Task: estimate the MACE-MPA-0 (machine-learned potential) result for NiCuAl2 in R3m, #160.
Answer: lowest optical phonon at the zone centre (negative if imaginary) 92.88 cm⁻¹

Q: What does GGA-PBEsol give for a neutral C monovacancy (v_C) (next to 3 Ta and 3 W) in Ta5W2VC8 in Cm, #8 (48-atom cell, from the pure elements)?
A: The formation energy is -0.1 eV.